Calculated properties

formula, case, functional, remark, "EB(Se 3d) − EB(Se 3d, perfect crystal) [eV]", initial-state term of ΔEB(Se 3d) (defective minus perfect crystal) [eV], ΔEB(Se 3d) due to final-state effects (vs. the pristine host) [eV]
2H-tungsten(IV) selenide, "O_Se–H_i, 2H polytype, at the measured lattice, charge +1, atom: Se with 3 W at 2.52 Å and 1 O at 2.86 Å, 2.9 Å from the defect", r²SCAN ΔSCF, "such values missed their lab check, which had only other elements", 0.44, 0.43, 0.01